Calculated properties

When the Σ97 (978)[11-2] symmetric tilt grain boundary in bcc W is calculated with DFT-PBEsol (remark: not checked against measurements), the interfacial work of separation is 5.28 J m-2. We ran RPBE//rev-vdW-DF2 on the reaction Ta((CH3)3CN)(NH)* → Ta((CH3)3CN)* + NH* on N-terminated ε-TaN(10-11) (remark: this method puts whole depositions too far uphill) and found that its reaction energy at infinite separation of the adsorbed species is 0.43 eV. When MoO2Br adsorbed on Mo(111) is calculated with RPBE//rev-vdW-DF2 (remark: the same calculation in rev-vdW-DF2 missed its lab check on binding energies), the free energy of adsorption with harmonic vibrational contributions at 200 °C and 10 Pa is -3.85 eV, the free energy of adsorption with harmonic vibrational contributions at 300 °C and 10 Pa is -3.54 eV and the free energy of adsorption with harmonic vibrational contributions at 400 °C and 10 Pa is -3.23 eV. When a C atom (bonded to 3 H and C; one of 4 alike) of intact adsorbed SiH3(NiPr2) on am-HfO<sub>2</sub> with a surface OH concentration of 6.7 per nm² (surface concentration Γ = 0.84 nm⁻²) is calculated with PBEsol ΔSCF on r2SCAN+rVV10 geometries (remark: its lab check passed, but had no case like this; one small patch, and a learned potential made the glass), the C 1s binding energy (referenced to the vacuum level of the adsorbate-free surface, calibrated to one measured line) is 289.78 eV. We ran LAK on r2SCAN geometries on an O atom (bonded to 1 In and 2 Ga at 1.85 to 2.14 Å) in amorphous 1:2:1 indium-gallium-zinc oxide (quenched structure 1, no defects) (remark: such values missed their lab check; a learned potential made the glass) and found that its oxygen-17 quadrupolar coupling C_Q is 5.66 MHz. When amorphous Cu<sub>50</sub>Zr<sub>50</sub> with one Zr atom replaced by Cu (averaged over sites) is calculated with PBEsol on r2SCAN geometries (remark: not checked against measurements; a learned potential made the glass; only 1 site gave a value), the E<sub>f</sub> of the substitutional defect relative to bulk Cu and bulk Zr is 0.54 eV. We ran HSE06 on r2SCAN+rVV10 geometries on tetragonal (P42/nmc) ZrO2 with Y on 6.25% of the cation sites and compensating vacancies on 1.56% of the O sites, with the dopants filling adjacent cation planes in turn, normal to the polar phase's b axis (stress-free, Zr30Y2O63 cell) (remark: not checked against measurements) and found that its HOMO offset relative to the polar orthorhombic Pca2_1 phase, with levels aligned at the anions is -0.07 eV and its conduction band minimum relative to that of the polar Pca21 phase (aligned at the anions) is 0.60 eV. When N<sub>2</sub>H<sub>4</sub> adsorbed on the (0001) face of ruthenium with an existing adlayer of 1.3 EtCp/nm² (slab area 1.59 × 10⁻¹⁴ cm² per cell) is calculated with rev-vdW-DF2 (remark: this method missed its lab check on clean surfaces), the adsorption energy (negative values indicate binding) is -1.46 eV.